With rev-vdW-DF2, we obtain for an adlayer of tmeda on Al-terminated NiAl(100) (1.0 nm² cell, tmeda: tetramethylethylenediamine) (remark: not checked against measurements) a coverage-averaged adsorption energy at 1.0/nm², per adsorbate, negative when stable of -1.74 eV, a coverage-averaged adsorption energy at 2.0/nm², per adsorbate, negative when stable of -1.22 eV and a coverage-averaged adsorption energy at 3.0/nm², per adsorbate, negative when stable of -1.11 eV.